First-principles data

HSE06 gives a Ge-for-P substitution (Ge_{P}) in cubic indium phosphide [#216] (charge 0, spin 1/2, about C1 symmetry, nucleus: P with 4 In at 2.55 to 2.57 Å, 4.25 Å from the atom with the most spin) (remark: sensitive to the k-mesh; the isotropic part lacks core polarization) a ³¹P A-tensor principal component of least magnitude of -2.10 MHz, a ³¹P A-tensor principal component of second-largest magnitude of -4.43 MHz and a largest-magnitude eigenvalue of A(³¹P) of 50.0 MHz.
HSE06 on r2SCAN+rVV10 geometries gives the polar Pca2₁ phase of ZrO2 with 6.25 cat.% Sn ((001) film, in-plane biaxial strain +2%, a single quasi-random Zr30Sn2O64 configuration, best (lowest) unconstrained path found for reversing P in 32 f.u.) (remark: not checked against measurements; the path passes a structure below both polar states; its saddle is one of uniform reversal) an energy barrier to polarisation reversal, ΔE_b of 2.2 meV per formula unit.
DD-PBE0 on HSE06 geometries gives a pair made of an Y-for-Hf substitution and a Zr-for-Hf substitution (Y_{Hf}–Zr_{Hf}) in monoclinic hafnium oxide [#14] (charge +1, spin 1, about C1 symmetry, nucleus: O with 2 Hf at 2.15 to 2.17 Å and 1 Y at 2.37 Å, with the most spin) an isotropic hyperfine interaction with the oxygen-17 nucleus of -20.8 MHz, an axial component of the ¹⁷O hyperfine tensor, (A∥ − A_iso)/2 of -58.8 MHz, a nuclear quadrupole coupling constant of ¹⁷O of -13.9 MHz and a site spin magnetisation (Voronoi-cell integration) of 0.785 electrons.
r2SCAN with half a core hole predicts that a hydroxyl's O at interstitial H (charge +1) in amorphous InGaZnO4 quenched at 270 K/ps (remark: such values missed their lab check; a learned potential made the glass; some sites include a lasting rearrangement of the glass) has a displacement of the oxygen K-edge absorption threshold energy from the same atom's defect-free value, maximum over 36 sites of 2.95 eV, a 1σ dispersion of the change in onset position of the oxygen K absorption edge over 36 sites of 0.44 eV, a ΔE_onset at the O K absorption edge (same atom, with defect minus without), mean over the 7 sites with 2 In + 1 Zn coordination of 1.97 eV, a ΔE_onset at the O K absorption edge (same atom, with defect minus without), mean over the 4 sites with 1 In + 1 Ga coordination of 2.21 eV, a shift of the O K-edge absorption onset relative to the same atom without the defect, mean over the 6 sites bonded to 1 In, 1 Ga and 1 Zn of 2.08 eV and a ΔE_onset at the O K absorption edge (same atom, with defect minus without), mean over the 6 sites with 1 In + 2 Zn coordination of 2.03 eV.